initially bare amorphous InGaZnO4 surface with O replaced by 2 Br (0.9 per nm²), recoil ejection of ZnBr from the surface, kick along the outward normal to the group ZnBr as a whole with ligands that it shared with its neighbours, which has 2 Zn-O, 1 Zn-Br and 1 Br-Zn bonds to the surface and whose Zn lies 1.53 Å below the highest atom, 1.16 nm² cell at 0 K
functional: r2SCAN molecular dynamics
remark: not checked against measurements; a learned potential made the glass
outward kinetic energy left to the ZnBr once it has escaped (estimated after a recoil of 12.58 eV): 1.41 eV